First-principles data

We ran PBEsol on a (101̄0)-oriented slab of Zr (about 11 Å thick, with Ta for the outermost Zr) and found that its average nearest-neighbor distance is 2.924 Å, its vertical height h between the lowest and highest atoms is 8.251 Å and its shortest interatomic distance between a substituted site and the remainder of the film is 2.856 Å.